Computed values

Within transition-state theory on optB88-vdW//r2SCAN+rVV10 (no better than guessing on published processes), the initial uptake of TaCl5 after the inhibitor aniline (100 Pa; a full layer wherever it stays) on pristine Ru(0001) compared to a-SiO2 with a surface OH density of 4.1 per nm² (P_prec = 10 Pa) (remark: r2SCAN+rVV10 missed its lab check on sticking probabilities; first steps on ideal surfaces, not a film's selectivity; one patch of a glass that a learned potential made; the limits are for a further step that takes 1 s or no time; the slab has a lower form; this approach missed its lab check on selectivity; uptake on Ru(0001) may be too high) is found to have a lower bound on the base-10 logarithm of the uptake rate on Ru(0001) relative to SiO2 at 550 °C of -1.4 and an upper bound for the uptake rate on Ru(0001) relative to that on SiO2, as log10, at 550 °C of 0.2.